Calculated properties

At the HSE06 ΔSCF on r2SCAN+rVV10 geometries level, a surface In atom (bonded to 4 O and 2 F; 1.2 Å below the surface's top heavy atom; one of 3 alike) of fluorinated bixbyite In2O3(111) at a bridging F coverage of 3.4 nm⁻² (remark: its lab check passed, but had no case like this; its calibration, in a metal, may not carry over) shows a core-level In 3d5/2 binding energy (from the vacuum level, calibrated to one measured line) of 450.40 eV.